SnPtTa4S12 [P-1]
functional: r²SCAN+D3(BJ)
D_calc: 6.645 g/cm³
average nearest-neighbor distance ⟨dNN⟩: 2.450 Å
unit-cell edge length a: 6.206 Å
lattice constant b: 6.522 Å
unit cell dimension c: 9.405 Å
average nearest-neighbor distance around Pt (CN = 4): 2.358 Å

Zr2CoNiBi2 [P-4m2]
functional: r2SCAN
D_calc: 9.952 g/cm³
average nearest-neighbor distance ⟨dNN⟩: 2.671 Å
average nearest-neighbor distance around Ni (CN = 8): 2.699 Å
average nearest-neighbor distance around Co (CN = 8): 2.680 Å